First-principles data

crystal & case & theory & remark & adsorption energy (negative if bound) [eV] \\
\hline
C2H2 adsorbed on amorphous SiO2 with 4.1 OH per nm² & coverage 0.69 per nm², intact & rev-vdW-DF2//r2SCAN+rVV10 & the same calculation in r2SCAN+rVV10 missed its lab check; one small patch, and a learned potential made the glass; the surface is metastable, as it has a lower form; at best metastable, as a reacted form is lower in r2SCAN+rVV10 & -0.44 \\